Simulation summary

We ran DD-RSH-CAM on Oᵢ in γ-tantalum oxynitride and found that its (2+/0) thermodynamic transition level above the valence band edge is 2.03 eV, its (2+/0) thermodynamic transition level below the conduction band edge is 1.83 eV, its (0/2-) thermodynamic transition level above the valence band edge is 3.51 eV and its (0/2-) thermodynamic transition level below the conduction band edge is 0.35 eV. We ran DFT-r2SCAN on Mn_Sn in zinc-tin-oxygen glass (20 at.% Zn, 20 at.% Sn and 60 at.% O) (avg. over sites) (remark: the same calculation in HSE06 failed its lab check; a learned potential made the glass) and found that its (0/-) thermodynamic transition level above the valence band edge is 1.12 eV and its (-/2-) thermodynamic transition level above the valence band edge is 2.46 eV. When Mn_As in monoclinic As₂TeSe₂ [C2/m] (lattice site 4i, frac. coords [0.3, 0, 0.86]) is calculated with r2SCAN+rVV10 with HSE06 band edges (remark: further charges may be stable), the (+/0) thermodynamic transition level above the valence band edge is 0.23 eV, the (+/0) thermodynamic transition level below the conduction band edge is 0.77 eV, the (0/-) thermodynamic transition level above the valence band edge is 0.36 eV and the (0/-) thermodynamic transition level below the conduction band edge is 0.63 eV. We ran DFT-HSE06 on Mg on Al's site in Al2CS [P-4m2] and found that its (+/0) thermodynamic transition level above the valence band edge is 0.30 eV and its (+/0) thermodynamic transition level below the conduction band edge is 0.88 eV. We ran r2SCAN+rVV10 with HSE06 band edges on In on Se's site in SrIn2Se4 [Fddd] (site 32h at 0.02 0.25 0.59) and found that its (2+/+) thermodynamic transition level above the valence band edge is 0.49 eV and its (2+/+) thermodynamic transition level below the conduction band edge is 2.06 eV. We ran r2SCAN with HSE06 band edges on V_Sr in monoclinic double perovskite Sr₂InNbO₆ and found that its (2+/+) thermodynamic transition level above the valence band edge is 0.77 eV. When Br_Se in monoclinic GeIrSe [P2₁] (2a position with (x, y, z) = (0.34, 0.26, 0.94)) is calculated with DD-RSH-CAM, the (+/0) thermodynamic transition level above the valence band edge is 0.56 eV, the (+/0) thermodynamic transition level below the conduction band edge is 0.59 eV, the (0/-) thermodynamic transition level above the valence band edge is 0.67 eV and the (0/-) thermodynamic transition level below the conduction band edge is 0.48 eV. When interstitial Cr in rhombohedral BaTiO3 [R3m] is calculated with r2SCAN with HSE06 band edges (remark: further charges may be stable), the (6+/5+) thermodynamic transition level above the valence band edge is 0.63 eV and the (5+/4+) thermodynamic transition level above the valence band edge is 0.99 eV.